{"formula": "Ge4Sn", "sg": "R3m", "xc": "PBEsol", "remark": "without LO-TO splitting", "highest-frequency Γ mode without LO–TO splitting [1/cm]": 274}
{"formula": "Ag2Na4ORb2S3", "sg": "Pm", "xc": "r2SCAN+D3(BJ)", "mean high-frequency relative permittivity": 3.451, "polarization-averaged long-wavelength refractive index": 1.858}